Simulation summary

According to r2SCAN+U, Mn3OF8 (space group Cc, #9) has a shortest Mn–O distance of 1.74 Å and a shortest Mn–F distance of 1.81 Å.

At the DFT (r2SCAN) level, Mn4InAlC2 (space group P-6m2) shows a shortest Mn–C distance of 1.98 Å, a shortest Mn–Al distance of 2.69 Å and a shortest Mn–In distance of 2.86 Å.

According to DFT (r2SCAN), LaAg3Ti4O12 (space group Im-3) has a mean Ag spin magnetic moment including the spin polarization it induces of 0.66 μB.

At the DFT (r2SCAN) level, ScNb3S6 (space group P6322) shows a shortest Nb–S distance of 2.49 Å and a shortest Sc–S distance of 2.56 Å.

According to r2SCAN+rVV10, TlCu2ICl2 (space group P21/m, #11) has a Tl 6s orbital occupancy per atom of 2.0, a centroid of the occupied Tl 6s PDOS (E_VBM = 0) of -4.29 eV, a Tl 6p orbital occupancy per atom of 0.8, a Cu 3d orbital occupancy per atom of 9.8, a centroid of the occupied Cu 3d PDOS (E_VBM = 0) of -1.31 eV and an I 5p orbital occupancy per atom of 5.3.

According to r2SCAN+U, Mg2FeAsO6 (space group R3, #146) has a mean atoms-in-molecules (AIM) charge on Mg of 1.76 e, a mean atoms-in-molecules (AIM) charge on Fe of 1.93 e, a mean atoms-in-molecules (AIM) charge on As of 2.85 e and a mean atoms-in-molecules (AIM) charge on O of -1.38 e.

At the DFT (r2SCAN) level, Y3FeZn (space group C2/m, #12) shows a mean atoms-in-molecules (AIM) basin volume for Y of 21.8 Å3, a mean atoms-in-molecules (AIM) basin volume for Fe of 27.1 Å3 and a mean atoms-in-molecules (AIM) basin volume for Zn of 32.9 Å3.

According to DFT (r2SCAN), W3Al4 (space group I4/mmm, #139) has a theoretical E_g^SOC of 0.00 eV.

At the DFT (r2SCAN) level, BaAu4Sn (space group C2/m, #12) shows a mean atoms-in-molecules (AIM) charge on Ba of 1.39 e, a mean atoms-in-molecules (AIM) charge on Au of -0.48 e and a mean atoms-in-molecules (AIM) charge on Sn of 0.53 e.

According to DFT (r2SCAN), Mg3Ir4Al (space group P4/mmm, #123) has a mean atoms-in-molecules (AIM) charge on Mg of 1.62 e, a mean atoms-in-molecules (AIM) charge on Ir of -1.78 e and a mean atoms-in-molecules (AIM) charge on Al of 2.25 e.

According to DFT (r2SCAN), the 99Ru Mössbauer spectrum of Cs2KRuOF5 (space group I4mm) has a Ru isomer shift δ (vs. Ru metal) of -0.45 mm/s, a quadrupole coupling eQV_zz at the Ru site of 0.46 mm/s, a ruthenium electric field gradient (V_zz) of 5.91 ×10²¹ V/m² and an asymmetry parameter of the electric field gradient at Ru of 0.00.

According to DFT (r2SCAN), Sr2MgIr2 (space group Immm) has a site-resolved magnetic moment (Ir) of 0.33 μB.

At the DFT (r2SCAN) level, Ag2NbVS4 (space group P-6m2, #187) shows an Ag 4d orbital occupancy per atom of 9.8, a normalized first moment of the occupied Ag 4d projected density of states about E_F of -4.87 eV, a Nb 4d orbital occupancy per atom of 4.2, a normalized first moment of the occupied Nb 4d projected density of states about E_F of -3.25 eV, a V 3d orbital occupancy per atom of 3.8 and a normalized first moment of the occupied V 3d projected density of states about E_F of -2.53 eV.

At the r2SCAN+rVV10 level, Cs3CaSn2Br9 (space group P-3m1, #164) shows a formation energy from the elements of -1.64 eV per atom.

At the DFT (r2SCAN) level, Sr2Ni2In (space group Immm, #71) shows a volume per atom of 23.7 Å3/atom.

According to DFT (r2SCAN), CoAl2Si2 (space group C2/m, #12) has an absorption cross section per unit volume of a small sphere in water from 400 to 700 nm of 9.6 μm²/μm³ and an absorption cross section per unit volume of a small sphere in water from 700 to 1350 nm of 4.0 μm²/μm³.

According to DFT (r2SCAN), LaNi5In (space group P63/mmc) has an In 5s orbital occupancy per atom of 1.2, a normalized first moment of the occupied In 5s projected density of states about E_F of -6.27 eV, an In 5p orbital occupancy per atom of 2.3 and a normalized first moment of the occupied In 5p projected density of states about E_F of -3.24 eV.

According to r2SCAN+rVV10, FeC4PH12Br4 (space group F-43m) has a shortest C–H distance of 1.09 Å, a shortest C–P distance of 1.79 Å and a shortest Fe–Br distance of 2.34 Å.

At the r2SCAN+U level, Sr2CuAtO6 (space group I4/m, #87) shows a N_4d(E_F) of Sr in states/(eV·Sr atom) of 0.001, a N_3d(E_F) of Cu in states/(eV·Cu atom) of 0.018, a N_6p(E_F) of At in states/(eV·At atom) of 0.002 and a N_2p(E_F) of O in states/(eV·O atom) of 0.034.

According to DFT (r2SCAN), La2Ni3SnGe4 (space group P-4m2, #115) has an interband ε_2 at 3 eV of 13 and an interband ε_2 at 5 eV of 12.

At the DFT (r2SCAN) level, Rh2Pd3Pt2 (space group C2/m) shows a product of resistivity and electron mean free path along the least favourable axis of 9.86 ×10⁻¹⁶ Ω m² and a degree of transport spin polarisation of 15 %.

At the DFT (r2SCAN) level, CaNiZn (space group Pnma, #62) shows a reflectivity (450 nm) of 58 %, a reflectivity (550 nm) of 63 %, a reflectivity (633 nm) of 65 % and a reflectivity (650 nm) of 65 %.

According to DFT (r2SCAN), Fe3Co (space group Cmmm) has a reflectivity (450 nm) of 52 %, a reflectivity (550 nm) of 53 %, a reflectivity (633 nm) of 55 % and a reflectivity (650 nm) of 55 %.

At the DFT (r2SCAN) level, LaYCu2As4 (space group P4mm) shows a λ at the reflectance dip of 480 nm and a reflectivity at the dip of 39 %.